First-principles data

Crystal & Symmetry & Case & Method & Result \\
\hline
Sr2In2O2Te3 & C2/m, no. 12 & - & SevenNet-l3i5 (machine-learned potential) & shear modulus (Hill average) 13.96 GPa; Young's modulus (Hill average) 36.50 GPa; Poisson's ratio (Hill average) 0.308; longitudinal speed of sound in a polycrystal 3.000 km/s; transverse speed of sound in a polycrystal 1.581 km/s; elastic Debye temperature 175.2 K \\
Ga2AlAsSe3 & Cm, no. 8 & - & PBEsol & formation energy -0.55 eV/atom \\
MgZr3 & I4/mmm, no. 139 & - & HSE06 & calculated band gap 0.00 eV \\
Ga3AlSbAs3 & Amm2, no. 38 & - & LDA & energy of mixing from Ga3AlSb4 and Ga3AlAs4 in the Amm2 structure 41.16 meV/atom \\
LiZn2InO4 & I-42m & - & PBEsol & mean electron effective mass 0.21 m_e \\
ZrPtS2Se2 & P-3m1, no. 164 & - & HSE12 & calculated band gap 0.99 eV \\
Ti5Ir & Cmmm, no. 65 & - & MS-PBEl & density of states within about 0.2 eV of the Fermi level 1.281 states/eV per atom \\
Cs2Bi2O5 & P1, no. 1 & - & GW (G₀W₀@PBEsol) & calculated smallest direct gap 2.929 eV \\
TaTiMo2 & C2/m & - & PBEsol & volume 15.9 Å³/atom \\
Au2Mn & C2/m & - & PBEsol & calculated band gap 0.00 eV \\
NbMoSeTe3 & P3m1, no. 156 & +3% equibiaxial strain in (0001) & r2SCAN+rVV10 & strain normal to the (0001) plane -1.570 % \\
MgTaZn2 & Fm-3m, no. 225 & - & MACE-MPA-0 (machine-learned potential) & shear modulus (Hill average) 43.19 GPa; Young's modulus (Hill average) 111.6 GPa; elastic constant C11 108.4 GPa; elastic constant C12 80.22 GPa; elastic constant C44 87.35 GPa; Poisson's ratio (Hill average) 0.292 \\
MoTa2W3 & P-3m1, no. 164 & - & PET-OMat-S (machine-learned potential) & volume 16.7 Å³/atom \\
Mg3Sc2Os & P4/mmm & - & PBEsol & formation energy -0.22 eV/atom \\
KRb2Ag3Sb2 & R-3m, no. 166 & - & PBEsol & mean electron effective mass 0.31 m_e \\
BeZn3Se2STe & Cm, no. 8 & - & PBEsol & transverse speed of sound in a polycrystal 2.528 km/s; elastic Debye temperature 302.5 K \\